First-principles data

(100)-oriented Cu$_2$PdPt$_8$ surface (#12), 13.4 Å film by PBEsol → work function 5.19 eV
C$_2$GeHf$_4$Si (#187), V$_{\mathrm{Si}}^{×}$ defect, 32-atom cell by HSE12 → density of states within about 0.4 eV of the Fermi level 0.291 states/eV per atom
IrKSe$_2$ (#166) by HSE06 (remark: doubtful: it includes the strain energy of another functional's geometry) → formation energy -0.81 eV per atom
Ir$_3$Ru$_3$V$_2$ (#187) by HSE06 → density of states within about 0.4 eV of the Fermi level 0.785 states/eV per atom
Br$_5$ClO$_6$Os$_3$ (#42) by r2SCAN+D3(BJ) → volume 20.4 Å³ per atom
RuFeIr4 (Pmmm), (110) surface, 4.4 Å film by PBEsol → work function 5.38 eV
cubic Y2O3 (Ia-3), Ta substituting for Y (site 1 of 2), 1 in 16 by r2SCAN (remark: doubtful: the moment doesn't fit the electron count, so bands are partly filled on this k-mesh) → calculated widest gap near the Fermi level 3.716 eV, calculated gap between filled and empty levels 0.000 eV [experiment: undoped Y2O3 (cubic, Ia-3): band gap 5.6 eV]
(11-20)-oriented Co$_2$NiRu surface (#160), 6.3 Å film by PBEsol → surface energy 2.76 J/m²
CHf$_2$In (#160) by HSE12s → calculated band gap 0.00 eV [experiment: CHf2In (211 MAX phase, P63/mmc): band gap 0 eV (a metal, no gap)]
Cs2NiBr5 (I4mm), (100) surface, 18.8 Å film by r2SCAN+rVV10 → net magnetic moment 0.12 μB per atom
Ti3Ta2NbRu6 (I4/mmm), neutral Ti vacancy (site 1 of 2), 24-atom cell, from the pure elements by HSE06 (remark: doubtful: it includes the strain energy of another functional's geometry) → formation energy 1.80 eV
CrFePt₆ (P4/mmm) by MS-PBEl → density of states within about 0.4 eV of the Fermi level 0.943 states/eV per atom, spin polarisation near the Fermi level 22.95 %, largest spin moment on one atom 3.496 μB
Sn3As2Se6 (P-3), Sb substituting for Sn (6-fold site), 1 in 9 by r2SCAN → lattice constant a 7.287 Å, lattice constant c 6.770 Å, mean distance from the doped site to its 6 nearest neighbours 2.879 Å, change in volume per atom -0.789 %
Ge$_2$Hf$_3$ (#127), La$_{\mathrm{Hf}}$ defect (4-fold site), 1 in 18 by r2SCAN+SOC (remark: doubtful: it includes the strain energy of another functional's geometry) → substitution energy 2.19 eV
AgIn$_3$P$_2$Se$_2$ (#115), Si$_{\mathrm{P}}$ defect, 1 in 8 by PET-MAD-S 1.6 (machine-learned potential) → substitution energy 1.50 eV
(110)-oriented AgAl$_2$Ti surface (#99), 4.2 Å film by HSE06 → calculated band gap 0.00 eV
Cu2GeTe3 (Cc), Pb substituting for Ge, 1 in 6 by PBEsol → substitution energy 0.19 eV
PtS$_6$SnTi (#8), two-dimensional crystal, 1 layer by rVV10 → ionization potential 6.30 eV
BaSnF6 (Fm-3m) by r2SCAN → calculated smallest direct gap 6.753 eV
2H-CuO$_2$Y, W$_{\mathrm{Cu}}$ defect, 1 in 8 by r2SCAN (remark: doubtful) → largest spin moment on one atom 0.444 μB
(110)-oriented AlSc$_2$Zn surface (#123), 4.7 Å film by mBEEF → work function 3.67 eV
(100)-oriented MgNiP surface (#129), 7.5 Å film by HSE06 → work function 4.32 eV
(10-10)-oriented Mo$_3$Nb$_4$Ru$_2$ surface (#164), 7.7 Å film by r2SCAN → surface energy 2.84 J/m²
GeRu$_2$SiZr (#107) by HISS → longitudinal speed of sound in a polycrystal 6.318 km/s, transverse speed of sound in a polycrystal 3.329 km/s, elastic Debye temperature 442.8 K